Computed values

Q: What does HSE06 (partly with r²SCAN force constants) + T-matrix and Boltzmann transport give for Sc on Si's site in 3C-SiC (F-43m) (charge -1, no free-carrier scattering, 1e20 defects/cm³) (remark: the same calculation in r2SCAN missed its lab check on dopants that give free carriers; the defect's scattering is probably a little low; may not be converged in the phonon mesh; from a small supercell, whose images affect the defect strongly)?
A: The lattice contribution to thermal conductivity at 300 K including boundary scattering with Lb = 20 nm is 31.4 W/m-K, the lattice contribution to thermal conductivity at 300 K including boundary scattering with Lb = 100 nm is 70.9 W/m-K and the lattice contribution to thermal conductivity at 300 K including boundary scattering with Lb = 1000 nm is 125 W/m-K.

Q: What does HSE06 (partly with r²SCAN force constants) + T-matrix and Boltzmann transport give for the Gd(In) defect in In1 P1 (N_defect = 1E+20 cm-3, zero defect charge) (remark: the same calculation in r2SCAN missed its lab check)?
A: The lattice thermal conductivity κL at 300 K in the mass-only approximation for defect scattering is 48.4 W/m-K and the κ_lat at 300 K with the defect modeled as a pure force-constant perturbation is 29.3 W/m-K.

Task: estimate the PBEsol (partly with r²SCAN force constants) + T-matrix and Boltzmann transport result for the Mo(In) defect in bixbyite In2O3 (In site with C2 symmetry, charge state +3, free-carrier scattering neglected) (remark: the same calculation in r2SCAN missed its lab check on dopants that give free carriers; the defect's scattering is probably a little low).
Answer: phonon thermal conductivity at 300 K and a defect density of 1 × 10¹⁷ cm⁻³ 12.8 W/m-K, kL (300 K, defect conc. 1e18 cm⁻³) 12.8 W/m-K, phonon contribution to the thermal conductivity at 300 K with 1 × 10¹⁹ defects per cm³ 12.4 W/m-K, phononic thermal conductivity at 300 K with 1 × 10²⁰ defects per cubic centimeter 10.3 W/m-K and lattice thermal conductivity (LTC) with 1 × 10^21 defects/cm^3 at T = 300 K 5.90 W/m-K

Task: estimate the r²SCAN + T-matrix and Boltzmann transport result for the Sb(Al) defect in alpha-Al2O3 (R-3c) (charge state -2, off-center Sb, phonon-carrier scattering neglected, directionally averaged) (remark: this method missed its lab check on dopants that give free carriers; the defect's scattering is probably a little low; may not be converged in the phonon mesh; the change in the bonds probably reaches beyond the atoms calculated).
Answer: phonon thermal conductivity at 300 K and a defect density of 1 × 10¹⁷ cm⁻³ 39.5 W/m-K, kL (300 K, defect conc. 1e18 cm⁻³) 39.1 W/m-K, phonon contribution to the thermal conductivity at 300 K with 1 × 10¹⁹ defects per cm³ 35.8 W/m-K, phononic thermal conductivity at 300 K with 1 × 10²⁰ defects per cubic centimeter 23.7 W/m-K and lattice thermal conductivity (LTC) with 1 × 10^21 defects/cm^3 at T = 300 K 9.98 W/m-K

Q: What does PBEsol (partly with r²SCAN force constants) + T-matrix and Boltzmann transport give for the P(Si) defect in beta-Si3N4 (P relaxed into a vacancy–P_i-like complex with q = -1, phonon–electron scattering omitted, directional avg.) (remark: the same calculation in r2SCAN missed its lab check on dopants that give free carriers; the defect's scattering is probably a little low; this method makes the pure crystal's conductivity far too high)?
A: The phonon thermal conductivity at 300 K and a defect density of 1 × 10¹⁷ cm⁻³ is 163 W/m-K, the kL (300 K, defect conc. 1e18 cm⁻³) is 161 W/m-K, the phonon contribution to the thermal conductivity at 300 K with 1 × 10¹⁹ defects per cm³ is 146 W/m-K, the phononic thermal conductivity at 300 K with 1 × 10²⁰ defects per cubic centimeter is 92.3 W/m-K and the lattice thermal conductivity (LTC) with 1 × 10^21 defects/cm^3 at T = 300 K is 37.0 W/m-K.

Q: What does r²SCAN + T-matrix and Boltzmann transport give for the Sb(Ga) defect in Ga1 N1 (q = +2, without phonon-carrier scattering, orientational average) (remark: this method missed its lab check on dopants that give free carriers; the defect's scattering is probably a little low)?
A: The phonon thermal conductivity at 300 K and a defect density of 1 × 10¹⁷ cm⁻³ is 240 W/m-K, the kL (300 K, defect conc. 1e18 cm⁻³) is 238 W/m-K, the phonon contribution to the thermal conductivity at 300 K with 1 × 10¹⁹ defects per cm³ is 223 W/m-K, the phononic thermal conductivity at 300 K with 1 × 10²⁰ defects per cubic centimeter is 150 W/m-K and the lattice thermal conductivity (LTC) with 1 × 10^21 defects/cm^3 at T = 300 K is 63.1 W/m-K.

Task: estimate the PBEsol (partly with r²SCAN force constants) + T-matrix and Boltzmann transport result for the F(i) defect in Mg1 O1 (defects of charge -1, ignoring scattering from mobile carriers) (remark: the same calculation in r2SCAN missed its lab check on dopants that give free carriers; the defect's scattering is probably a little low; may not be converged in the phonon mesh).
Answer: phonon thermal conductivity at 300 K and a defect density of 1 × 10¹⁷ cm⁻³ 54.2 W/m-K, kL (300 K, defect conc. 1e18 cm⁻³) 53.7 W/m-K, phonon contribution to the thermal conductivity at 300 K with 1 × 10¹⁹ defects per cm³ 50.2 W/m-K, phononic thermal conductivity at 300 K with 1 × 10²⁰ defects per cubic centimeter 35.6 W/m-K and lattice thermal conductivity (LTC) with 1 × 10^21 defects/cm^3 at T = 300 K 15.4 W/m-K

Task: estimate the HSE06 (partly with r²SCAN force constants) + T-matrix and Boltzmann transport result for the Sr(Ga) defect in As1 Ga1 (charge state -1, off-center Sr, free-carrier scattering neglected) (remark: the same calculation in r2SCAN missed its lab check on dopants that give free carriers; the defect's scattering is probably a little low; from a small supercell, whose images affect the defect strongly).
Answer: phonon thermal conductivity at 300 K and a defect density of 1 × 10¹⁷ cm⁻³ 45.9 W/m-K, kL (300 K, defect conc. 1e18 cm⁻³) 43.7 W/m-K, phonon contribution to the thermal conductivity at 300 K with 1 × 10¹⁹ defects per cm³ 34.4 W/m-K, phononic thermal conductivity at 300 K with 1 × 10²⁰ defects per cubic centimeter 17.9 W/m-K and lattice thermal conductivity (LTC) with 1 × 10^21 defects/cm^3 at T = 300 K 6.00 W/m-K

Task: estimate the r²SCAN + T-matrix and Boltzmann transport result for the Ga(Sn) defect in rutile SnO2 (P42/mnm) (defects of charge -1 at 1×10²⁰ cm⁻³, no scattering by free electrons or holes, mean over crystal directions) (remark: this method missed its lab check on dopants that give free carriers).
Answer: lattice thermal conductivity κL at 300 K in the mass-only approximation for defect scattering 44.0 W/m-K

Q: What does PBEsol (partly with r²SCAN force constants) + T-matrix and Boltzmann transport give for the Te(Si) defect in Si (1×10²⁰ cm⁻³ of defects in the +2 charge state, neglecting phonon-carrier scattering) (remark: the same calculation in r2SCAN missed its lab check on dopants that give free carriers)?
A: The lattice thermal conductivity κL at 300 K in the mass-only approximation for defect scattering is 62.5 W/m-K and the κ_lat at 300 K with the defect modeled as a pure force-constant perturbation is 109 W/m-K.

Q: What does r²SCAN + T-matrix and Boltzmann transport give for a substitutional B impurity at the Zn site in ZnO (+1 charge state, 1 × 10²⁰ defects per cm³, excluding scattering by free carriers, isotropic average) (remark: this method missed its lab check on dopants that give free carriers)?
A: The lattice thermal conductivity κL at 300 K in the mass-only approximation for defect scattering is 42.6 W/m-K.

Q: What does r²SCAN + T-matrix and Boltzmann transport give for the Al(Ge) defect in Ge (1×10²⁰ cm⁻³ of defects in the -1 charge state, neglecting phonon-carrier scattering) (remark: this method missed its lab check on dopants that give free carriers)?
A: The lattice contribution to thermal conductivity at 300 K including boundary scattering with Lb = 20 nm is 7.90 W/m-K, the lattice contribution to thermal conductivity at 300 K including boundary scattering with Lb = 100 nm is 16.9 W/m-K and the lattice contribution to thermal conductivity at 300 K including boundary scattering with Lb = 1000 nm is 30.5 W/m-K.

Q: What does r²SCAN + T-matrix and Boltzmann transport give for the In(Ga) defect in monoclinic Ga2O3 (octahedral Ga site, neutral charge state, defect concentration 1 × 10²⁰ cm⁻³, directionally averaged) (remark: this method missed its lab check)?
A: The lattice contribution to thermal conductivity at 300 K including boundary scattering with Lb = 20 nm is 5.74 W/m-K, the lattice contribution to thermal conductivity at 300 K including boundary scattering with Lb = 100 nm is 9.21 W/m-K and the lattice contribution to thermal conductivity at 300 K including boundary scattering with Lb = 1000 nm is 13.9 W/m-K.

Task: estimate the HSE06 (partly with r²SCAN force constants) + T-matrix and Boltzmann transport result for the Sn(In) defect in rhombohedral Ga1 In1 O4 Zn1 (R3m) (orientationally averaged, ordered configuration, 1×10²⁰ cm⁻³ defects in the +1 charge state, without scattering by free carriers) (remark: the same calculation in r2SCAN missed its lab check on dopants that give free carriers; the real, disordered material conducts heat much less well).
Answer: lattice thermal conductivity κL at 300 K in the mass-only approximation for defect scattering 25.4 W/m-K

Q: What does HSE06 (partly with r²SCAN force constants) + T-matrix and Boltzmann transport give for the Si(i) defect in Al1 N1 (defects of charge +4 at 1×10²⁰ cm⁻³, no scattering by free electrons or holes, mean over crystal directions) (remark: the same calculation in r2SCAN missed its lab check on dopants that give free carriers; the defect's scattering is probably a little low; rough, as an atom is too loosely held to be harmonic)?
A: The lattice contribution to thermal conductivity at 300 K including boundary scattering with Lb = 20 nm is 22.9 W/m-K, the lattice contribution to thermal conductivity at 300 K including boundary scattering with Lb = 100 nm is 41.7 W/m-K and the lattice contribution to thermal conductivity at 300 K including boundary scattering with Lb = 1000 nm is 66.9 W/m-K.

Q: What does r²SCAN + T-matrix and Boltzmann transport give for interstitial Mg in C (Fd-3m) (neutral) (remark: this method missed its lab check)?
A: The phonon thermal conductivity at 300 K and a defect density of 1 × 10¹⁷ cm⁻³ is 2320 W/m-K, the kL (300 K, defect conc. 1e18 cm⁻³) is 2110 W/m-K, the phonon contribution to the thermal conductivity at 300 K with 1 × 10¹⁹ defects per cm³ is 1280 W/m-K and the phononic thermal conductivity at 300 K with 1 × 10²⁰ defects per cubic centimeter is 472 W/m-K.